First-principles data

bare β-Si3N4(10-10), N atom (in C6H6N; bonded to H and C, and to Si of the surface) of reacted aniline (split into C6H6N (on Si) and H (on N)), coverage 0.76 per nm² by HSE06 ΔSCF on r2SCAN+rVV10 geometries (remark: its lab check passed, but had no case like this; other products may be lower) => binding energy E_b of the nitrogen 1s level with respect to the vacuum level of the surface without adsorbates (calibrated to one measured line) 405.11 eV, ΔBE(N 1s) vs. the substrate peak 1.52 eV
Si₂Cl₆ adsorbed on Co/Si-terminated CoSi(100) precovered with 1.9 ethylcyclopentadienyl groups per square nanometre, slab area 1.56 × 10⁻¹⁴ cm² per cell by RPBE//rev-vdW-DF2 (remark: the same calculation in rev-vdW-DF2 missed its lab check on clean surfaces; an adsorbed state may be short-lived; the clean surface's cell may differ in width) => adsorption energy difference from the bare surface (positive if weaker) 0.52 eV
Sc in place of one Ni atom 0.3 Å below the Ni/Si-terminated NiSi(111) surface, axes b < a < c, Sc relaxes off the site by RPBE on rescaled rev-vdW-DF2 geometries (remark: the same calculation in rev-vdW-DF2 missed its lab check on pure metals; a host atom moved far off its site; reference state: metastable, as a structure with a displaced host atom lies lower) => seg. energy (ref. like site at depth 4.0 Å, negative favors this site) -1.96 eV
C on Ga's site with added H near the interface of Al2O3 on GaN(0001), d = 5.9 Å into GaN, interface 1: Ga-polar GaN(0001)/Al₂O₃ by TASK (remark: one site in one model; the passivant doesn't stay bonded at the defect; the same calculation in HSE06 missed its lab check) => E(+2/0) − E_V, with E_V of GaN 1.80 eV
amorphous 3:1:1 indium-gallium-zinc oxide, In atom (bonded to 5 O at 2.11 to 2.17 Å), undefected host, quenched structure no. 8 by LAK on r2SCAN geometries (remark: such values missed their lab check, which had only other elements; a learned potential made the glass; the sign means little, as η is near 1) => nuclear quadrupole interaction constant C_Q(¹¹⁵In) -130 MHz
(101) facet of SiO₂ in the α-cristobalite phase capped with 4.9 NH₂ per nm², C atom (in C4H10AlO; bonded to 3 H and C; one of 2 alike) of the adsorbed product of the step N-H* + AlMe2(OiPr) → N-AlMe(OiPr)* + CH4, coverage 0.61 × 10¹⁴ cm⁻² by r2SCAN on r2SCAN+rVV10 geometries (remark: one of several forms of this termination; the surface is metastable, as it has a lower form; the product may have lower forms) => initial-state Bader charge of C (no core hole) 0.02 e, Bader charge on C in the core-hole state, including the charge of the hole -1.06 e, Bader electrons gained by the adsorbate upon core-hole creation (overestimates the charge transfer) 0.06, max–min spread in initial-state C 1s chemical shifts among like atoms 0.07 eV
bare Si₀.₅Ge₀.₅(100) in the p(2×2) buckled-dimer reconstruction, surface Ge atom (bonded to Si and 2 Ge, and to Hf of the adsorbate; 0.2 Å below the adsorbate-free surface's top heavy atom) beside intact adsorbed HfCp(NMe2)3, coverage 0.82 × 10¹⁴ cm⁻² by HSE06 ΔSCF on r2SCAN+rVV10 geometries (remark: its lab check passed, but had no case like this; one random arrangement of the alloy; partly dissociated, with a bond stretched by over 18%; a 3p hole stands in for the 3d one; at best metastable, as a reacted form is lower) => binding energy E_b of the germanium 3d5/2 level with respect to the vacuum level of the surface without adsorbates (calibrated to one measured line) 33.59 eV, ΔBE(Ge 3d5/2) vs. the substrate peak -0.35 eV
TiN(100), N→O substituted (11.2 nm⁻²), from the bare surface, recoil ejection of Ti from the surface, Ti bonded to 5 O atoms of the slab and 0.88 Å lower than the highest atom, initial velocity along the outward normal, 0.71 nm² supercell, T = 0 K by r2SCAN molecular dynamics (remark: not checked against measurements; the free atom's calculated spin isn't the real one's) => minimum recoil energy for ejection 5.80 eV, minimum recoil energy for ejection over the removal energy at frozen geometry 0.96
wurtzite AlN, Zn-Zn pair (Zn_Al–Zn_Al), charge -1, spin 1/2, about Cs symmetry, nucleus: N with 3 Al at 1.85 to 1.87 Å and 1 Zn at 2.04 Å, 3.12 Å from the atom with the most spin by r2SCAN on HSE06 geometries => ¹⁴N nuclear quadrupole coupling constant 1.48 MHz, site spin magnetisation (Voronoi-cell integration) 0.133 electrons
hafnium interstitial in amorphous W₄N, geometry-optimized from the largest cavities, site average by r2SCAN (remark: a learned potential made the glass) => Bader charge of Hf at its equilibrium site 1.55 e, Bader volume of Hf at its equilibrium site 12.4 Å3, on-site magnetic moment of hafnium in its relaxed configuration 0 μB, minimum interatomic distance to Hf at its resting site 2.15 Å
HNMe2 adsorbed on bare tetragonal SrTiO3(001), SrO-ended, adsorbed without dissociation, 0.83/nm² by RPBE-D3//r2SCAN+rVV10 (remark: the real surface's reconstruction is left out) => adsorption energy (negative if bound) -0.85 eV
cubic C (space group Fd-3m), Mg-vacancy pair (Mg_C–V_C), minimum-energy configuration at every charge state by HSE06 (remark: the spin is unsure) => (-/2-) double acceptor level above the valence band 3.12 eV, dε(-1/-2)/dP, referenced to the VBM 1 meV/GPa, linear pressure coefficient of E_CBM − ε(-1/-2) 4 meV/GPa
gaseous MoPhCl5, name: pentachloro(phenyl)molybdenum by G0W0@ωB97X-D3(BJ)//ωB97X-D3(BJ) (remark: not checked against measurements) => ionisation energy of occupied level 1, counted from the highest, degenerate levels grouped 9.3 eV, ionisation energy of occupied level 2, counted from the highest, degenerate levels grouped 9.7 eV, ionisation energy of occupied level 3, counted from the highest, degenerate levels grouped 10.2 eV, ionisation energy of occupied level 4, counted from the highest, degenerate levels grouped 10.5 eV, ionisation energy of occupied level 5, counted from the highest, degenerate levels grouped 10.9 eV, ionisation energy of occupied level 6, counted from the highest, degenerate levels grouped 11.1 eV
tetragonal HfO₄Si (space group I4₁/amd), La-Y pair (La_Hf–Y_Hf), minimum-energy configuration at every charge state by HSE06 (remark: the supercell may bias an open shell's anisotropy; it may have changed its form; not checked against measurements) => change in defect formation energy at +2% biaxial strain in the (001) plane for charge state -1, with the Fermi level at the VBM -925 meV
gaseous PbBr2, name: lead dibromide by G0W0@ωB97X-D3(BJ)//ωB97X-D3(BJ) => ionisation energy of occupied level 1, counted from the highest, degenerate levels grouped 9.8 eV
a-InGaZnO₄ model prepared by cooling at 270 K/ps, Ga atom (with a share of the trapped electrons; neighbours O at 1.85 and 1.87 Å; H at 1.68 Å; nearest metal In at 2.62 Å; 1.59 Å from the defect) at an O vacancy with one H 2.7 Å away (charge -1; as H on metal; the missing O was bonded to 1 In, 1 Ga and 1 Zn; the metals nearest to the vacant site are In at 1.3 Å, Ga at 1.6 Å, Zn at 2.7 Å, In at 3.1 Å and Ga at 3.4 Å) by HSE06 ΔSCF on r2SCAN geometries (remark: not checked against measurements; a learned potential made the glass; metals trap two of the electrons, and in HSE06 such forms are almost never as stable as charge +1; without the cell's charged background, about 0.2 eV higher per unit of positive charge) => E_B(Ga 2p) − ⟨E_B(Ga 2p, defect-free film)⟩ -0.26 eV
amorphous 5:1:6 indium-gallium-zinc oxide, In atom (with a share of the trapped electrons; neighbours O at 2.14, 2.15 and 2.20 Å; nearest metal Ga at 2.77 Å; 1.7 Å from the defect) at an O vacancy holding one H (charge -1; as H on metal; the missing O was bonded to 2 In and 1 Ga; nearest metals Ga at 1.6 Å, In at 1.7 Å, In at 2.4 Å, Zn at 3.3 Å and Zn at 3.7 Å) by HSE06 on r2SCAN geometries (remark: such values missed their lab check, which had only other elements; a learned potential made the glass; it may ionize in a larger cell; metals trap two of the electrons, and in HSE06 such forms are almost never as stable as charge +1) => nuclear quadrupole interaction constant C_Q(¹¹⁵In) 325 MHz, electric-field-gradient (EFG) asymmetry η 0.51
fcc Ir Σ5(001) twist GB with Sn solute, areal solute density 1.35 atoms/nm² by r2SCAN (remark: this method missed its lab check) => solute segregation energy from its most stable site in bulk Ir to the most favourable segregation site (negative for exothermic segregation) -0.86 eV
hydroxylated monoclinic HfO₂(-111) surface carrying 2.3 terminal and 2.3 bridging OH per nm², modified by F substitution of OH at 3.1 per nm², recoil ejection of HfF from the surface, collective outward surface-normal kick of HfF, 5 Hf-O and 1 Hf-F substrate bonds, Hf 1.85 Å below the highest atom, 1.31 nm² cell, 0 K by r2SCAN molecular dynamics (remark: not checked against measurements; may be off, as the trajectory didn't conserve energy well) => estimated outward translational kinetic energy of emitted HfF₂O far from the surface, given a recoil of 22.6 eV 1.35 eV
amorphous In-Ga-Zn oxide (In:Ga:Zn = 1:3:2), In atom (bonded to 5 O; 3.59 Å from the defect) at interstitial H (charge -1; as a hydroxyl; nearest metals Ga at 2.4 Å, Zn at 2.4 Å, In at 2.7 Å, Ga at 3.0 Å and Ga at 3.0 Å) by LAK on r2SCAN geometries (remark: such values missed their lab check, which had only other elements; a learned potential made the glass; metals trap two of the electrons, and in HSE06 such forms are almost never as stable as charge +1; the sign means little, as η is near 1) => nuclear quadrupole interaction constant C_Q(¹¹⁵In) -225 MHz
cubic In₂O₃ (Ia-3) doped with 1.9×10²¹ cm⁻³ Se (6.25% of the In sites), r2SCAN cell dimensions of the dopant-free crystal, periodic neutral dopants on 6-coordinate sites with O ligands, local point group 1, spin-orbit effects excluded by TASK on r2SCAN geometries (remark: not checked against measurements; another form is close in energy, and other methods may prefer it) => E(lowest split CBM level, doped) − E_CBM(undoped) -2.269 eV, CB-edge spectral weight in the lowest split level 13 %, doping-induced energy shift of the second level from the bottom of the split CB edge manifold 0.184 eV, spectral weight of the second-lowest level of the split conduction band edge 76 %
aqueous-phase hydrolysis of the Ta-O linkage by H₃O⁺ in the TaO(OH)₂-OTaO(OH)₂ cluster representing Ta₂O₅, hydrolytic pathway, 1 M etchant, 3 added explicit waters by ωB97M-V/C-PCM//B3LYP-D4 (remark: this method missed its lab check; the change with temperature is unreliable; the metal has fewer neighbors than in many solids, so may react far more easily than its film; the metal may hold too few waters; ωB97M-V's barriers on metals are below measured ones; forms with a further bridge, which can be much lower, were left out) => log10(k_Eyring/s⁻¹) per bond at 80 °C with 1 mol/L etchant 1.0, log10(k_Eyring/s⁻¹) per bond at 160 °C with 1 mol/L etchant 3.2
F-43m AlAs containing 3.4×10²⁰ cm⁻³ of C_Al defects (1.56% of Al sites), neutral dopants in a periodic supercell, undoped r2SCAN lattice parameters, without SOC by r2SCAN (remark: not checked against measurements) => computed dopant-induced band-gap change ΔE_g between host-derived band edges -0.021 eV
hexagonal NNb (space group P-6m2), Ti-for-Nb substitution (Ti_Nb), element-rich limits at μ_i = μ_i(pure element) or where a vacancy formation energy reaches zero, other compounds neglected by RPBE on r2SCAN geometries (remark: not checked against measurements) => heat of solution of bulk titanium at the Nb-rich limit -0.56 eV, heat of solution of bulk titanium at the N-rich limit -2.47 eV